Simulation summary

HSE06 predicts that the (110) facet of ZnPt5 (P4/mmm) (9.7 Å thick) has a computed VBM–CBM gap of 0.00 eV.

PBEsol predicts that hafnium dodecaboride (HfB12) (Fm-3m) has a computed VBM–CBM gap of 0.00 eV.

r²SCAN predicts that the (010) facet of SnAgScS3 (Cmcm) (20.5 Å thick) has a computed VBM–CBM gap of 1.03 eV.

SOGGA gives Au3Pd2La2 (C2/m) a computed VBM–CBM gap of 0.00 eV.

r²SCAN predicts that the (001) facet of Ga4NiCa (Pmma) (13.6 Å thick) has a computed VBM–CBM gap of 0.00 eV.

HSE06 gives Ba4Mg4AsP3O2 (Amm2) a computed VBM–CBM gap of 1.00 eV.

HSE06 predicts that the (10-11) facet of Sn3Au2 (R-3c) (11.7 Å thick) has a computed VBM–CBM gap of 0.00 eV.

r²SCAN gives CuAuYMg (F-43m) a computed VBM–CBM gap of 0.00 eV.

HSE06 gives the (11-20) surface of NiAl5 (P-3m1) (5.6 Å film) a computed VBM–CBM gap of 0.00 eV.

HSE06 gives the (001) facet of PtCaBa (P4/nmm) (16.1 Å thick) a computed VBM–CBM gap of 0.00 eV.

HSE06 gives a (10-10) slab of InScTe2 (~11 Å thick, indexed on the ordered crystal's axes, outermost In replaced by Au) a computed VBM–CBM gap of 0.00 eV.

optB88-vdW gives Ta3W2Mo (P2/m) a computed VBM–CBM gap of 0.00 eV.